First-principles data

Task: estimate the r2SCAN result for a Zn atom (bonded to 5 O; 3.77 Å from the defect) at an O vacancy holding one H (charge -1; as H on metal; the missing O was bonded to 3 In and 1 Zn; nearest metals Ga at 1.7 Å, In at 1.7 Å, In at 2.5 Å, In at 2.9 Å and Zn at 3.2 Å) in a-In–Ga–Zn–O with cation ratio In:Ga:Zn = 4:1:1 (remark: not checked against measurements; a learned potential made the glass; metals trap two of the electrons, and in HSE06 such forms are almost never as stable as charge +1; without the cell's charged background, about 0.2 eV higher per unit of positive charge; with the core hole its sign may differ).
Answer: initial-state contribution to the Zn 1s binding energy shift from the average over Zn atoms in the defect-free film -0.28 eV and Zn 1s BE shift (initial state only, same atom, defective minus pristine) -0.04 eV

Task: estimate the rev-vdW-DF2 result for Cl substituting for one Ti atom 4.5 Å beneath the Si-terminated (021) surface of C49-TiSi₂ (axes a < c < b, Cl relaxes off the site) (remark: this method missed its lab check on pure metals; the real surface would probably be partly covered by its own adatoms; a host atom moved far off its site).
Answer: E_sub (Cl from HCl(g) − ½H₂(g), Ti to Ti(s)) 5.25 eV

Task: estimate the harmonic transition-state theory on RPBE//rev-vdW-DF2 result for ZnCl* dissociation to Zn* and Cl* on the Rh(111) surface.
Answer: decadic logarithm of the forward rate coefficient in s⁻¹ at 200 °C 5.7, decadic logarithm of the forward rate coefficient in s⁻¹ at 300 °C 6.8, decadic logarithm of the forward rate coefficient in s⁻¹ at 400 °C 7.6 and log10 k_b (s⁻¹ per site, unit coverages) at 300 °C 10.3

Q: What does PBE0-D3(BJ)//ωB97X-D3(BJ) give for the gas-phase dissociation NEt → C2H5 + N (parent molecule: ethylnitrene) (remark: not checked against measurements)?
A: The BDE at 0 K is 3.25 eV.